According to HSE06 (partly with r2SCAN force constants) + T-matrix and Boltzmann transport, I on Ge's site in diamond-cubic Ge in Fd-3m (charge +1, no free-carrier scattering, 1e20 defects/cm³) (remark: the same calculation in r2SCAN missed its lab check on dopants that give free carriers; rough, as its electronic state depends on the k-points; the force constants are rough) has a decrease in the lattice contribution to the thermal conductivity at 300 K of 57 % and a defect-induced thermal resistivity at 300 K of 20 m K/kW.
According to HSE06 (partly with r2SCAN force constants) + T-matrix and Boltzmann transport, the point defect Sn_Zn in ZnTe (uncharged, Sn shifted off its lattice site, akin to an interstitial next to a vacancy, 1E20 defects per cm³) (remark: the same calculation in r2SCAN missed its lab check) has a decrease in the lattice contribution to the thermal conductivity at 300 K of 55 % and a defect-induced thermal resistivity at 300 K of 69 m K/kW.
At the HSE06 (partly with r2SCAN force constants) + T-matrix and Boltzmann transport level, the point defect C_N in β-Si3N4 in P63/m (2c N site (threefold axis), q = +1, C off-site, no free-carrier scattering, 1×10²⁰ cm⁻³, direction-averaged) (remark: the same calculation in r2SCAN missed its lab check on dopants that give free carriers; the defect's scattering is probably a little low; this method makes the pure crystal's conductivity far too high; a defect's relative effect may be much too large) shows a decrease in the lattice contribution to the thermal conductivity at 300 K of 32 %.
At the HSE06 (partly with r2SCAN force constants) + T-matrix and Boltzmann transport level, the point defect Al_i in 4H-SiC (4H polytype, +1 charge state, defect concentration 1×10²⁰ cm⁻³, free-carrier scattering neglected, directionally averaged) (remark: the same calculation in r2SCAN missed its lab check on dopants that give free carriers; the defect's scattering is probably a little low; from a small supercell, whose images affect the defect strongly) shows a decrease in the lattice contribution to the thermal conductivity at 300 K of 55 % and a defect-induced thermal resistivity at 300 K of 2.6 m K/kW.
At the r2SCAN + T-matrix and Boltzmann transport level, Er on Hf's site in monoclinic HfO2 in P21/c (charge -1, no free-carrier scattering, 1e20 defects/cm³, averaged over directions) (remark: this method missed its lab check on dopants that give free carriers; the defect's scattering is probably a little low; the host's anharmonic force constants fit less well than usual) shows a decrease in the lattice contribution to the thermal conductivity at 300 K of 3.1 % and a defect-induced thermal resistivity at 300 K of 2.5 m K/kW.